{"compound": "V2S3", "space_group": "P-1", "system": "(11-1) surface, ending in 3 S over 4 V", "method": "r²SCAN", "work function φ [eV]": 5.17}
{"compound": "Ca₅Pd₂In", "space_group": "I4/mcm, No. 140", "system": "(101) surface, outermost layer half a layer of Ca, subsurface Ca and Pd", "method": "r²SCAN", "work function φ [eV]": 2.66}
{"compound": "Co3CuN", "space_group": "Pm-3m", "system": "(100) surface, ending in Co2N over CoCu", "method": "r²SCAN", "work function φ [eV]": 5.03}
{"compound": "Ba2YCu3O7", "space_group": "Pmmm", "system": "(100) surface, ending in Cu3O5 over Ba2YO2", "method": "r²SCAN", "work function φ [eV]": 6.28, "lab value": "Ba2YCu3O7 (Pmmm): work function 6.1 eV (approximate)"}
{"compound": "Fe₄Ir", "space_group": "I4/m, No. 87", "system": "(100) surface, outermost layer Fe, subsurface Fe and Ir", "method": "r²SCAN", "work function φ [eV]": 4.23}
{"compound": "Ba8Ca2Mg", "space_group": "C2/m", "system": "(010) surface, ending in Ba8Ca2Mg over Ba8Ca2Mg", "method": "r²SCAN", "work function φ [eV]": 2.51}
{"compound": "NiCr₂Se₄", "space_group": "C2/m, No. 12", "system": "(40-1) surface, outermost layer half a layer of Ni, subsurface Se", "method": "r²SCAN", "work function φ [eV]": 5.12}
{"compound": "ErMgPd", "space_group": "P-62m", "system": "(0001) surface, ending in Er3Pd over Mg3Pd2", "method": "r²SCAN", "work function φ [eV]": 3.20}